| formula | space group | theory | result |
|---|---|---|---|
| BaCa3Zn2 | P4mm | r2SCAN | elastic constant (C11) 45.5 GPa; elastic constant (C12) 10.0 GPa; elastic constant (C13) 14.4 GPa; elastic constant (C33) 36.9 GPa; elastic constant (C44) 12.3 GPa; elastic constant (C66) 19.0 GPa |
| hexagonal Zr₃Rh₂CuAl₃ | No. 189 | r2SCAN | elastic constant (C11) 238 GPa; elastic constant (C12) 88.0 GPa; elastic constant (C13) 130 GPa; elastic constant (C33) 184 GPa; elastic constant (C44) 94.1 GPa |
| AgGaS2 | Pna21 | r2SCAN | elastic constant (C11) 90.3 GPa; elastic constant (C12) 54.4 GPa; elastic constant (C13) 48.0 GPa; elastic constant (C22) 96.2 GPa; elastic constant (C23) 50.6 GPa; elastic constant (C33) 117 GPa |
| Y3As2Te | P-3m1 | r²SCAN+rVV10 | elastic constant (C11) 144 GPa; elastic constant (C12) 38.1 GPa; elastic constant (C13) 51.6 GPa; elastic constant (C33) 127 GPa; elastic constant (C44) 65.3 GPa; elastic constant (C14) 20.4 GPa |
| orthorhombic Hf₂P | No. 58 | r2SCAN | elastic constant (C44) 112 GPa; elastic constant (C55) 104 GPa; elastic constant (C66) 71.6 GPa |
| MgZn2-type CsNa₂ | - | r2SCAN | elastic constant (C11) 7.5 GPa; elastic constant (C12) 2.9 GPa; elastic constant (C13) 2.6 GPa; elastic constant (C33) 8.3 GPa; elastic constant (C44) 2.0 GPa |
| Ti(CO3)2 | P21/c | r2SCAN | elastic constant (C44) 18.5 GPa; elastic constant (C55) 13.3 GPa; elastic constant (C66) 63.3 GPa; elastic constant (C15) 23.6 GPa; elastic constant (C25) 16.1 GPa; elastic constant (C35) 7.4 GPa |
| rhombohedral Ag₇Hf₆F₃₁ | No. 148 | r2SCAN | elastic constant (C11) 148 GPa; elastic constant (C12) 84.0 GPa; elastic constant (C13) 65.1 GPa; elastic constant (C33) 117 GPa; elastic constant (C44) 24.5 GPa; elastic constant (C14) -0.8 GPa |
| rhombohedral Mg₃Rh₄Al | No. 166 | r2SCAN | elastic constant (C11) 255 GPa; elastic constant (C12) 97.7 GPa; elastic constant (C13) 90.4 GPa; elastic constant (C33) 262 GPa; elastic constant (C44) 74.3 GPa; elastic constant (C14) -6.7 GPa |
| monoclinic V₅Se₂S₂ | No. 12 | r2SCAN | elastic constant (C11) 158 GPa; elastic constant (C12) 16.1 GPa; elastic constant (C13) 21.6 GPa; elastic constant (C22) 125 GPa; elastic constant (C23) 14.9 GPa; elastic constant (C33) 147 GPa |
| CaP15 | P-1 | r²SCAN+rVV10 | elastic constant (C11) 62.4 GPa; elastic constant (C12) 32.3 GPa; elastic constant (C13) 14.6 GPa; elastic constant (C22) 136 GPa; elastic constant (C23) 13.4 GPa; elastic constant (C33) 40.0 GPa |
| triclinic Sc₂Te₅O₁₃ | No. 2 | r²SCAN+rVV10 | elastic constant (C45) 0.5 GPa; elastic constant (C46) 1.3 GPa; elastic constant (C56) -6.5 GPa |